DFT results

RhCl(CO)2 adsorbed on Rh(111) precovered with 6.0 CH3 per nm², 1.01 nm² cell by rev-vdW-DF2 (remark: the search may have missed a lower arrangement of the layer) → shortest Rh_ads–Rh_surf distance 2.63 Å, smallest bond length between C of the adsorbate and Rh of the surface 1.97 Å, smallest bond length between Cl of the adsorbate and Rh of the surface 2.40 Å, max. Rh-C bond length (adsorbate) 1.99 Å, max. C-O bond length (adsorbate) 1.19 Å, rhodium–chlorine bond length in the adsorbate 2.37 Å